DFT results

Within GGA-PBEsol, S substituting for Te in Sb3Te2Se2 (C2/m) (8.33% S) is found to have a near-Fermi-level density of states (DOS, window half-width ≈ 0.4 eV) of 0.372 states/eV per atom.
The point defect v_O^{0} (next to 2 Ru) in Mo2RuVO10 (No. 75) (28-site supercell) was studied in r2SCAN meta-GGA, where its near-Fermi-level density of states (DOS, window half-width ≈ 0.4 eV) equals 0.250 states/eV per atom, its DOS spin polarization near E_F equals 44.63 %, its net μ_spin per cell equals 3.994 μB and its maximum local spin moment equals 0.710 μB.